Simulation summary

a free-standing (001) film of 8 cation layers cut from tetragonal (P42/nmc) Hf0.5Zr0.5O2, indexed on a 3.6 × 3.6 × 5.2 Å cell, Hf and Zr in alternate planes, with 2 H2O taken up on each face per 26 Å² cell; LDA on r²SCAN+rVV10 geometries (remark: not checked against measurements; it may have no barrier to the lower form; sensitive to the arrangement of H; only metastable); vacuum-level difference ΔE<sub>vac</sub> between the two sides (absolute value): 0.78 eV